Calculated properties

With RPBE//rev-vdW-DF2, we obtain for the reaction MoCp2* → Mo(cyclo[CCHCHCHCH])(Cp)* + H* on Mo/N-terminated β-Mo2N(001) (remark: this method puts whole depositions too far uphill) a reaction energy relative to isolated adsorbed species, without coadsorbate interactions of -0.21 eV.